Q: What does r²SCAN give for Au substituting for Si at the 30° Shockley partial in silicon (Fd$\bar{3}$m) (Burgers vector 1/6⟨112⟩, line along ⟨110⟩, glide plane (111), core structure: glide set, with its core atoms paired along the line, one defect per 15.4 Å of line)?
A: The distance between gold and its closest atom in the bulk, charge 0 is 2.42 Å, the Löwdin charge of Au in the bulk, charge state 0 is 0.69 e, the Hirshfeld magnetic moment of Au in the bulk in charge state 0 is 0.56 μ_B and the ΔV$_{rel}$ (bulk, q = 0) is 3.2 Å3.

Q: What does r²SCAN give for an extra Au atom in hydrogenated amorphous silicon, with 10% H (charge +1, mean over cells' lowest sites) (remark: this method missed its lab check; a learned potential made the glass)?
A: The separation of the gold atom from its closest neighbor is 2.30 Å.

Task: estimate the r²SCAN result for Au on Al's site at the top of the slip by 1/6[11-2] on (111) in Al (Fm-3m).
Answer: nearest-neighbour distance of Au at the site closest to the fault plane 2.75 Å, shortest bond length of Au in the bulk-like region away from the fault 2.83 Å and relaxation volume Ω$_{rel}$ in the bulk-like region distant from the fault 0.5 Å3

Task: estimate the GGA-PBEsol result for Au solute substituting for Mo at the edge dislocation with Burgers vector 1/2⟨111⟩ in molybdenum (Im$\bar{3}$m) (Burgers vector 1/2⟨111⟩, line along ⟨112⟩, glide plane (110), one defect per 7.7 Å of line).
Answer: nearest-neighbor distance of Au in the bulk 2.78 Å and Löwdin partial charge of Au in bulk material 0.59 e